DFT results

tetragonal LaMgSiB3 [P4/mmm]
functional: r2SCAN
r2SCAN resistivity of a square wire of width 8 nm at room temperature: 45.6 uOhm cm